Computed values

formula  symmetry  case  method  remark  result  lab value
PdGa₂F₆  Fm3̄m  -  SevenNet-l3i5 (machine-learned potential)  -  average volume per atom 13.8 Å3/atom  -
ordered Zr₀.₅Ti₀.₅S₂  P3̄m1  -  LDA  -  average volume per atom 19.0 Å3/atom  -
In2Bi2Te5  P-3m1  -  HSE06+D3(BJ)  -  formation energy from the elements -0.29 eV per atom  -
Au₂InSn  Pm  -  PBEsol  -  average volume per atom 20.9 Å3/atom  -
W₂MoAl  Ama2  -  PBEsol  -  average volume per atom 15.1 Å3/atom  -
WCoPtNi  P-1  -  MACE-MPA-0 (machine-learned potential)  -  highest zone-center phonon frequency of the computed cell 242.2 cm⁻¹  -
VFeRhPt  Pmmm  -  optB88-vdW  doubtful  mean density of states in a window of roughly ±0.2 eV centred on E_F 0.564 states/eV per atom; mean carrier speed at the Fermi energy 3.604 10⁵ m/s; spin polarization around the Fermi energy -67.96 %; maximum local spin moment 2.684 Bohr magnetons  -
LuMgNO  P4/mmm  ε_biax = +2% in the (110) plane  rev-vdW-DF2  -  calculated VBM–CBM gap 0.94 eV  -
BaCuP  P6̄m2  -  CAM-B3LYP  -  calculated E_g^dir 4.127 eV  -
Ca₂Mg₂Au₄AlGa  C222  ε_biax = -1.5% in the (010) plane  PBEsol  -  strain energy 2.436 meV atom⁻¹; average in-plane normal stress (+ tensile, − compressive) -1.336 GPa  -
SbNS₂Cl₆  Immm  under 0.5 GPa pressure  r2SCAN+rVV10  -  calculated VBM–CBM gap 2.07 eV  -
Y₂La₂ON₃  Pm  -  HSE06  without LO-TO splitting  highest-frequency Γ mode without LO–TO splitting 508 cm⁻¹  -
FePd₂Cu  Fmmm  -  r2SCAN  -  average volume per atom 13.5 Å3/atom  -
Na₂AcYS₄  P2/m  under 6 GPa pressure  PBEsol  without LO-TO splitting  highest-frequency Γ mode without LO–TO splitting 297 cm⁻¹  -
TiVTaS₆  P3m1  -  r2SCAN+D3(BJ)  without LO-TO splitting  highest-frequency Γ mode without LO–TO splitting 415 cm⁻¹  -
Ba₂SrTi₃O₉  P3m1  -  DSH  -  calculated E_g^dir 4.957 eV  -
wurtzite ZnO  -  (101̄0) in-plane biaxial strain of +1.6%, no out-of-plane cell relaxation  HSE06  -  calculated VBM–CBM gap 2.23 eV  unstrained ZnO (P63mc): band gap = 3.2 eV (300 K)
Mo₂PdTe₃Se₃  R3  -  LDA  doubtful: it includes the strain energy of another functional's geometry  formation energy from the elements -0.12 eV per atom  -
KAgH₂F₄  I422  -  mBEEF  -  electron effective mass m* 0.62 m0  -
K₂SrPb₂Se₄  C2/m  -  PBEsol  -  average volume per atom 32.1 Å3/atom  -
Li₂BeSnSe₄  I4̄  -  WC  -  calculated E_g^dir 1.804 eV  -
Ba₄Zn₂Sb₃P  Cm  -  MACE-MPA-0 (machine-learned potential)  -  average volume per atom 34.5 Å3/atom  -
Cu₂CoI₄  I4̄2m  -  PBEsol  -  average volume per atom 28.9 Å3/atom  -
Sc₃InBN₅  Imm2  -  PBEsol  doubtful  electron effective mass m* 1.60 m0  -